Simulation summary

* Y<sub>0.75</sub>Sc<sub>0.25</sub>AlO<sub>3</sub> in Pnma, no. 62, configurationally random alloy: r²SCAN mixing energy 13.2 meV/atom, interaction parameter 0.351 eV per shared site, density 5.09 g/cm³, volume above Vegard's law 0.3 %